Compound  Symmetry  Case  Theory  Remark  Result
WS$_{2}$  -  nanosheet, two monolayers stacked with a 180° twist, sulfur above sulfur  DFT-PBEsol  -  ionization energy 5.55 eV
CoTe$_{2}$  -  nanosheet, bilayer, parallel stacking, Te over Co  DFT-PBEsol  -  work function 4.85 eV
GaAlAsP  Pmm2  1 + 1 superlattice  DFT-PBEsol  -  calculated band gap 1.12 eV
GeBi$_{2}$SeTe$_{3}$  -  nanosheet, 2L, θ = 180°, Te atop Bi  DFT-HSE06  doubtful: the step to a band edge, which was taken from another method's bands, may not hold here  calculated band gap 0.00 eV